Computed values

PtNiSb$_{4}$ (P2/m, No. 10) | DFT-HSE06 | average DOS within approximately ±0.2 eV of the Fermi level 0.273 states/eV per atom
Y$_{3}$Ru$_{2}$Zn (P4/mmm, No. 123) | DFT-PBEsol | average DOS within approximately ±0.2 eV of the Fermi level 0.621 states/eV per atom | G$_{H}$ 41.39 GPa | VRH Young's modulus 108.3 GPa | elastic stiffness constant C$_{11}$ 173.2 GPa | elastic stiffness constant C$_{12}$ 64.76 GPa | elastic stiffness constant C$_{13}$ 62.20 GPa
Sr$_{3}$NiAu (C2/m, No. 12), (010) surface plane, 8.2-Å-thick slab | r2SCAN+rVV10 | average DOS within approximately ±0.2 eV of the Fermi level 0.709 states/eV per atom
Cr$_{8}$N (P4$_{2}$/mnm, No. 136), (100) surface plane, 4.1-Å-thick slab | HSE12 | average DOS within approximately ±0.2 eV of the Fermi level 0.555 states/eV per atom
LaSc5Zn4 (P4/mmm), (101) surface, 9.8 Å film | DFT (LDA) | average DOS within approximately ±0.2 eV of the Fermi level 1.295 states/eV per atom
PdAgZn2 (Fm-3m), (110) surface, 10.8 Å film | r2SCAN+D3(BJ) | average DOS within approximately ±0.2 eV of the Fermi level 0.323 states/eV per atom
MgZrPdZn (F-43m), (110) surface, 9.2 Å film | DFT-PBEsol | average DOS within approximately ±0.2 eV of the Fermi level 0.672 states/eV per atom
Pt2B, (10-11) film, about 10 Å thick, with Ni for the outermost Pt | DFT-r2SCAN | average DOS within approximately ±0.2 eV of the Fermi level 0.368 states/eV per atom
NbW2Mo (F-43m), (110) surface, 9.0 Å film | WC (remark: doubtful) | average DOS within approximately ±0.2 eV of the Fermi level 0.683 states/eV per atom
ZrAuGa (P-6m2) | r2SCAN+SOC | average DOS within approximately ±0.2 eV of the Fermi level 0.286 states/eV per atom
RuPt (P4/nmm, No. 129) | r2SCAN+D3(BJ)-ATM | average DOS within approximately ±0.2 eV of the Fermi level 0.829 states/eV per atom | average v$_{F}$ 5.510 10⁵ m/s
BaMn$_{2}$Bi$_{2}$ (I4/mmm, No. 139), (100) surface plane, 6.8-Å-thick slab | DFT-HSE06 (remark: not the ground state) | average DOS within approximately ±0.2 eV of the Fermi level 0.380 states/eV per atom | maximum site-projected spin moment 4.066 μB
Zr$_{2}$Ti$_{3}$RuN$_{6}$ (C2/m, No. 12), (010) surface plane, 4.6-Å-thick slab | vdW-DF-C09 | average DOS within approximately ±0.2 eV of the Fermi level 0.819 states/eV per atom
Ti$_{2}$NiZn$_{5}$ (I4/mmm, No. 139), (100) surface plane, 3.8-Å-thick slab | DFT-PBEsol | average DOS within approximately ±0.2 eV of the Fermi level 0.791 states/eV per atom | maximum site-projected spin moment 0.918 μB
TaW$_{5}$Mo$_{4}$ (P4/mmm, No. 123) | DFT-r2SCAN (remark: doubtful) | average DOS within approximately ±0.2 eV of the Fermi level 0.502 states/eV per atom
Hf3Pd5 (P4/mmm), (110) surface, 4.8 Å film | DFT-HSE06 | average DOS within approximately ±0.2 eV of the Fermi level 0.659 states/eV per atom